{"compound": "TbCr6Ge6", "space_group": "Amm2, orthorhombic", "method": "r2SCAN meta-GGA", "highest spin magnetic moment μ_spin in any atom-centred sphere with 4f moments left out [μB]": 2.85}
{"compound": "SrLaAl4", "space_group": "F-43m", "method": "r2SCAN meta-GGA", "ε_1 at 633 nm": -5.2, "absorptive part ε_2 of the complex permittivity for 633 nm light": 23}
{"compound": "Fe6CoIr", "space_group": "P4/mmm, tetragonal", "method": "r2SCAN meta-GGA", "volume magnetization μ_0M [T]": 2.32, "degree of spin polarisation at the Fermi energy [%]": -23}
{"compound": "SrHgAl", "space_group": "Imm2", "method": "r2SCAN meta-GGA", "free-carrier plasma frequency [eV]": 3.54, "√⟨v_F²⟩ [×10⁵ m/s]": 5.53, "λ × ρ_0 [×10⁻¹⁶ Ω m²]": 24.0, "plasma frequency along the direction where it is lowest [eV]": 3.28, "maximum plasma frequency [eV]": 3.89, "ρλ along the most favorable axis [×10⁻¹⁶ Ω m²]": 20.6}
{"compound": "Bi4Te3Se3", "space_group": "R3m, rhombohedral", "method": "GW (G₀W₀@r2SCAN)", "theoretical E_g [eV]": 0.68}
{"compound": "magnesium aluminate (MgAl2O4)", "space_group": "Cmcm, orthorhombic", "method": "r2SCAN meta-GGA", "electron effective mass m_e* along the a direction [m_0]": 0.36, "m_e*[010] [m_0]": 0.40, "m_e*[001] [m_0]": 0.41}
{"compound": "MgNi6Al8", "space_group": "R-3, rhombohedral", "method": "r2SCAN meta-GGA", "nearest-neighbour Ni–Al distance [angstrom]": 2.42, "nearest-neighbour Mg–Ni distance [angstrom]": 2.49}
{"compound": "CoTi3Sn2(PO4)6", "space_group": "P1, triclinic", "method": "r2SCAN+U", "C11 [GPa]": 99.8, "C12 [GPa]": 2.4, "C13 [GPa]": 35.4, "C22 [GPa]": 101, "C23 [GPa]": 36.8, "C33 [GPa]": 123}
{"compound": "ZrZn8", "space_group": "I4/mmm, tetragonal", "method": "r2SCAN meta-GGA", "CIELAB lightness": 83, "a* value": 0.00, "CIE 1976 b* coordinate": 0.00, "C*_ab": 0.00}
{"compound": "TlPbBiS3", "space_group": "P21/m, monoclinic", "method": "r2SCAN+rVV10", "average Bader volume of Tl [Å^3]": 29.2, "average Bader volume of Pb [Å^3]": 25.1, "average Bader volume of Bi [Å^3]": 22.1, "average Bader volume of S [Å^3]": 27.8}
{"compound": "Mg2Ag5Zn5", "space_group": "C2/m", "method": "r2SCAN meta-GGA", "principal component of the electric field gradient at the magnesium site [×10²¹ V/m²]": 0.25, "EFG asymmetry parameter η at the Mg site": 0.23, "absolute value of the nuclear quadrupole coupling constant of magnesium [MHz]": 1.18, "maximum magnesium nuclear quadrupole resonance (NQR) frequency [MHz]": 0.350}
{"compound": "Ti4IrN2", "space_group": "Cmcm, orthorhombic", "method": "r2SCAN meta-GGA", "Fermi-level DOS including spin-orbit effects [per eV per atom]": 0.40, "cohesive energy with SOC [eV/atom]": 6.39}
{"compound": "SrEuZn2O2S2", "space_group": "P3m1, trigonal", "system": "151Eu Mössbauer spectrum", "method": "r2SCAN meta-GGA", "Eu isomer shift relative to EuF3 [mm/s]": -11.1, "eQV_zz(Eu) [mm/s]": 23.99, "principal component of the electric field gradient at the europium site [×10²¹ V/m²]": 19.1, "EFG asymmetry parameter η at the Eu site": 0.00}
{"compound": "Cd4ZnS5", "space_group": "R3m, rhombohedral", "method": "HSE06 hybrid DFT", "theoretical lowest direct bandgap [eV]": 2.20, "theoretical band gap with SOC [eV]": 2.18}
{"compound": "BaPdZn3", "space_group": "Cmcm", "method": "r2SCAN meta-GGA", "remark": "metallic, and in good metals electrons carry most of the heat", "K/μ": 2.15, "v_l [km s⁻¹]": 3.49, "transverse speed of sound [km s⁻¹]": 1.87, "average sound velocity [km s⁻¹]": 2.09, "Θ_D [K]": 225, "theoretical minimum κ_L [W/mK]": 0.53}
{"compound": "Ba2GaF8", "space_group": "P-1, triclinic", "method": "r2SCAN meta-GGA", "average partial charge on barium by Bader partitioning [e]": 1.76, "average partial charge on gallium by Bader partitioning [e]": 2.19, "average partial charge on fluorine by Bader partitioning [e]": -0.71}